Calculations on PbBiO₂Cl (space group No. 62) with r²SCAN+rVV10 yield a ρ_calc of 8.33 g/cm3, an energy relative to competing phases of -68 meV per atom and a crystal binding energy relative to isolated atoms of 4.02 eV atom⁻¹. Experimentally, PbBiO2Cl (perite, Cmcm) has a density of 8.16 g/cm³.
With r²SCAN+rVV10, we obtain for ordered Mg₀.₅Zn₀.₅Te (space group No. 160) a ρ_calc of 4.66 g/cm3, an energy relative to competing phases of 24 meV per atom and a crystal binding energy relative to isolated atoms of 2.88 eV atom⁻¹.
With DFT-r2SCAN, we obtain for HfTi₂Nb₄Mo (space group No. 166) a ρ_calc of 8.63 g/cm3, an energy relative to competing phases of 48 meV per atom, a crystal binding energy relative to isolated atoms of 5.87 eV atom⁻¹ and a density of states at the Fermi level of 1.33 per eV per atom.
With DFT-r2SCAN, we obtain for Pb2Ce2N2Se3 (space group R-3m) a ρ_calc of 7.68 g/cm3, an energy relative to competing phases of 42 meV per atom and a crystal binding energy relative to isolated atoms of 4.73 eV atom⁻¹.
Calculations on CdZnIn₄Sn₂As₈ (space group No. 111) with HSE06+D3 yield a ρ_calc of 5.77 g/cm3.
Calculations on Ti₂SnO₅ (space group No. 63) with DFT-r2SCAN yield a ρ_calc of 5.08 g/cm3, an energy relative to competing phases of 129 meV per atom and a crystal binding energy relative to isolated atoms of 6.07 eV atom⁻¹.
With DFT-r2SCAN, we obtain for Hf₃Ti₂NbN₆ (space group No. 8) a ρ_calc of 10.31 g/cm3, a crystal binding energy relative to isolated atoms of 7.08 eV atom⁻¹ and a density of states at the Fermi level of 0.319 per eV per atom.
Calculations on LaBO₃ (space group No. 62) with DFT-r2SCAN yield a ρ_calc of 5.30 g/cm3, an energy relative to competing phases of -69 meV per atom and a crystal binding energy relative to isolated atoms of 7.07 eV atom⁻¹. In experiments on LaBO3 (high-temperature monoclinic, P21/m), the density is 5.12 g/cm³ (X-ray density).
With r²SCAN+rVV10, we obtain for ordered Mg₂.₇₅Hg₀.₂₅As₂ (space group No. 5) a ρ_calc of 3.75 g/cm3, an energy relative to competing phases of 27 meV per atom and a crystal binding energy relative to isolated atoms of 2.95 eV atom⁻¹.
With DFT-r2SCAN, we obtain for Zr4C3O (space group Pm-3m) a ρ_calc of 6.78 g/cm3, an energy relative to competing phases of 42 meV per atom, a crystal binding energy relative to isolated atoms of 7.55 eV atom⁻¹ and a density of states at the Fermi level of 0.24 per eV per atom.
Calculations on Cs₂W₃Mo₃Te₃Se₃ (space group No. 174) with r²SCAN+rVV10 yield a ρ_calc of 7.41 g/cm3, an energy relative to competing phases of 14 meV per atom and a crystal binding energy relative to isolated atoms of 4.93 eV atom⁻¹.
Calculations on Zn4In2As3I5 (space group Cmm2) with r²SCAN+rVV10 yield a ρ_calc of 5.15 g/cm3, an energy relative to competing phases of 40 meV per atom and a crystal binding energy relative to isolated atoms of 2.50 eV atom⁻¹.